Simulation summary

Calculations on the (100) surface of ordered Cs$_{0.5}$Rb$_{0.5}$BiS$_2$ in C2, monoclinic (t$_{film}$ = 19.6 Å) with mBEEF (remark: doubtful: it includes the strain energy of another functional's geometry) yield a surface energy of 0.3 J/m². With EAM (force field), we obtain for the (110) surface of TaMo in P4mm, tetragonal (t$_{film}$ = 6.8 Å) a surface energy of 2.1 J/m². Calculations on the (110) surface of Zr$_5$Fe$_4$Co in P4/mmm, tetragonal (t$_{film}$ = 8.9 Å) with EAM (force field) yield a surface energy of 2.3 J/m². Calculations on the (001) surface of FeAlGe in P4/nmm, tetragonal (t$_{film}$ = 16.4 Å) with HISS (remark: doubtful: it includes the strain energy of another functional's geometry) yield a surface energy of 1.5 J/m². With WC, we obtain for the (11$\bar{2}$0) surface of ordered Al$_{0.5}$Ga$_{0.5}$N in P3m1, trigonal (t$_{film}$ = 6.3 Å) (remark: doubtful: it includes the strain energy of another functional's geometry) a surface energy of 2.2 J/m². Calculations on the (001) surface of WNiSi in Pnma, orthorhombic (t$_{film}$ = 10.4 Å) with SevenNet-l3i5 (machine-learned potential) yield a surface energy of 2.4 J/m². Calculations on the (101) surface of Hf$_4$InSn in P4/mcc, tetragonal (t$_{film}$ = 6.5 Å) with DFT-r2SCAN yield a surface energy of 1.6 J/m². Calculations on the (010) surface of CsPdTe in C2/m, monoclinic (t$_{film}$ = 4.6 Å) with DFT-HSE06 (remark: doubtful: it includes the strain energy of another functional's geometry) yield a surface energy of 0.5 J/m². Calculations on the (100) surface of LiSrBi in Pnma, orthorhombic (t$_{film}$ = 16.2 Å) with DFT-PBEsol (remark: doubtful: the cells may differ in a second way, such as a distortion that only some of them made, so their differences needn't come from the stated change) yield a surface energy of 0.8 J/m². With DFT-HSE06, we obtain for the (001) surface of Ti$_4$Nb$_3$ in I4/mmm, tetragonal (t$_{film}$ = 11.1 Å) (remark: doubtful: it includes the strain energy of another functional's geometry) a surface energy of 2.6 J/m². With DFT-HSE06, we obtain for the (110) surface of BaPdIn in C2/m (8.8 Å film) (remark: doubtful: it includes the strain energy of another functional's geometry) a surface energy of 0.8 J/m². Calculations on the (100) surface of ordered Sr$_3$In$_{0.5}$Al$_{0.5}$ in I4/mmm, tetragonal (t$_{film}$ = 5.7 Å) with DFT-PBEsol yield a surface energy of 0.5 J/m². With MS-PBEl, we obtain for the (10$\bar{1}$0) surface of Mg$_3$Y$_3$CuGe$_2$ in P$\bar{6}$2m, hexagonal (t$_{film}$ = 18.6 Å) (remark: doubtful: it includes the strain energy of another functional's geometry) a surface energy of 1.2 J/m². With MACE-MPA-0 (machine-learned potential), we obtain for the (10$\bar{1}$1) surface of Cr$_2$Rh$_2$C in R$\bar{3}$m, rhombohedral (t$_{film}$ = 7.0 Å) a surface energy of 2.1 J/m². Calculations on the (110) surface of ordered Ba$_{0.5}$Ca$_{0.5}$Au in Fm$\bar{3}$m, cubic (t$_{film}$ = 8.0 Å) with DFT-HSE06 (remark: doubtful: it includes the strain energy of another functional's geometry) yield a surface energy of 0.4 J/m². With HSE12s, we obtain for the (10$\bar{1}$0) surface of YScO$_2$ in R$\bar{3}$m, rhombohedral (t$_{film}$ = 10.2 Å) (remark: doubtful: it includes the strain energy of another functional's geometry) a surface energy of 1.1 J/m². Calculations on the (110) surface of ScTiPd2 in P4/mmm (8.9 Å film) with DFT-HSE06 (remark: doubtful: it includes the strain energy of another functional's geometry) yield a surface energy of 1.3 J/m². With r2SCAN+D3(BJ)-ATM, we obtain for the (110) surface of AuSnInSe$_3$ in Cmcm, orthorhombic (t$_{film}$ = 11.5 Å) a surface energy of 0.5 J/m². With DFT-HSE06, we obtain for the (100) surface of VMoRu in P4/nmm, tetragonal (t$_{film}$ = 7.5 Å) (remark: doubtful: it includes the strain energy of another functional's geometry) a surface energy of 3.2 J/m². With DFT-PBEsol, we obtain for the (100) surface of YTaO4 in Pmn21 (10.6 Å film) (remark: doubtful: the cells may differ in a second way, such as a distortion that only some of them made, so their differences needn't come from the stated change) a surface energy of 0.8 J/m². With DFT (LDA), we obtain for the (11-20) surface of Sc3Zr in P-6m2 (9.8 Å film) (remark: doubtful: it includes the strain energy of another functional's geometry) a surface energy of 1.5 J/m². With PET-MAD-S 1.6 (machine-learned potential), we obtain for the (010) surface of SrCa$_2$Au in Pnma, orthorhombic (t$_{film}$ = 14.9 Å) a surface energy of 0.5 J/m². Calculations on the (001) surface of PdNi$_2$P in Cmcm, orthorhombic (t$_{film}$ = 9.7 Å) with DFT-r2SCAN yield a surface energy of 2.0 J/m². With r2SCAN+rVV10, we obtain for the (10-10) surface of NaTl2CrCl6 in P-3m1 (11.9 Å film) a surface energy of 0.2 J/m². Calculations on the (001) surface of AuCuIn in I4/mmm, tetragonal (t$_{film}$ = 6.8 Å) with DFT-r2SCAN yield a surface energy of 0.8 J/m². With DFT-r2SCAN, we obtain for the (110) surface of BaZnO$_2$ in Pna2$_1$, orthorhombic (t$_{film}$ = 9.6 Å) a surface energy of 0.7 J/m². Calculations on the (010) surface of ordered CdSe$_{0.2}$Te$_{0.8}$ in Imm2, orthorhombic (t$_{film}$ = 11.3 Å) with PBEsol+D3 (remark: doubtful: it includes the strain energy of another functional's geometry) yield a surface energy of 0.5 J/m². With DFT-r2SCAN, we obtain for the (001) surface of PtBiSb in P2$_1$3, cubic (t$_{film}$ = 9.9 Å) a surface energy of 0.7 J/m². Calculations on the (0001) surface of Au7In6Sb2 in P-3m1 (18.7 Å film) with DFT-HSE06 (remark: doubtful: it includes the strain energy of another functional's geometry) yield a surface energy of 0.3 J/m². Calculations on the (010) surface of SrAu$_2$Sn$_2$ in P2$_1$/m, monoclinic (t$_{film}$ = 9.2 Å) with MS1 (remark: doubtful: it includes the strain energy of another functional's geometry) yield a surface energy of 0.7 J/m². Calculations on the (100) surface of Ni$_7$In$_3$ in C2/m, monoclinic (t$_{film}$ = 6.5 Å) with DFT-PBEsol yield a surface energy of 1.6 J/m². Calculations on the (0001) surface of Mg$_4$NiCu$_2$ in R$\bar{3}$m, rhombohedral (t$_{film}$ = 14.0 Å) with SevenNet-l3i5 (machine-learned potential) yield a surface energy of 0.7 J/m².